crystal; space group; system; method; result
monoclinic Y8P4Se3; No. 12; point defect V_Y^{0} (next to 3 P and 2 Se), 30-atom cell; v2-sregTM; density of states within about 0.4 eV of the Fermi level 0.378 states/eV per atom
orthorhombic Ga2Nb3Ta; No. 38; -; PBEsol; "density of states within about 0.4 eV of the Fermi level 0.840 states/eV per atom; energy of mixing from Nb2Ga and Ta2Ga in the I4/mmm structure 0.550 meV/atom"
Sr2ZnGa4Al3; P-4m2; -; HISS; density of states within about 0.4 eV of the Fermi level 0.185 states/eV per atom
K2Mo3As3; P-6m2; P substituting for As (site 1 of 2), 1 in 12; PBEsol; density of states within about 0.4 eV of the Fermi level 0.526 states/eV per atom
orthorhombic VPbBaO4; No. 63; -; PBEsol; "density of states within about 0.4 eV of the Fermi level 0.321 states/eV per atom; spin polarisation near the Fermi level 77.36 %; largest spin moment on one atom 0.690 μB"
tetragonal GaPt5Mg; No. 123; point defect Al_Ga, 1 in 4; AM05; density of states within about 0.4 eV of the Fermi level 0.768 states/eV per atom
hexagonal CoZrC; No. 189; point defect V_Co^{0}, 27-atom cell; r2SCAN+rVV10; "density of states within about 0.4 eV of the Fermi level 0.265 states/eV per atom; spin polarisation near the Fermi level -2.52 %; net spin moment of the cell 9.071 μB; largest spin moment on one atom 1.345 μB"
La2Ir3RhSi4; C222; Al substituting for Si (next to 4 Ir and 1 Si), 1 in 12; PBEsol; density of states within about 0.4 eV of the Fermi level 0.434 states/eV per atom
Zr2Ir2NiCuAl2; P-4m2; neutral Ni-on-Al antisite, 32-atom cell; r2SCAN+rVV10; density of states within about 0.4 eV of the Fermi level 0.635 states/eV per atom
rhombohedral InPtCoHf; No. 160; -; r2SCAN; "density of states within about 0.4 eV of the Fermi level 0.267 states/eV per atom; largest spin moment on one atom 1.704 μB"
cubic CuIrBa2O6; No. 225; point defect Ag_Cu, 1 in 4; vdW-DF2; "density of states within about 0.4 eV of the Fermi level 0.688 states/eV per atom; spin polarisation near the Fermi level 8.63 %; net spin moment of the cell 10.45 μB; largest spin moment on one atom 1.300 μB"
orthorhombic MoP2; No. 36; -; PBEsol; density of states within about 0.4 eV of the Fermi level 0.179 states/eV per atom
trigonal SnTaHfS6; No. 156; -; r2SCAN; density of states within about 0.4 eV of the Fermi level 0.230 states/eV per atom
monoclinic Y6As5S; No. 12; -; r2SCAN+rVV10; density of states within about 0.4 eV of the Fermi level 0.166 states/eV per atom
Pd2Ge; P31m; As substituting for Pd (11-fold site), 1 in 18; MS-B86bl; density of states within about 0.4 eV of the Fermi level 0.233 states/eV per atom
rhombohedral Al5Mo; No. 167; point defect W_Mo, 1 in 8; HSE06; density of states within about 0.4 eV of the Fermi level 0.208 states/eV per atom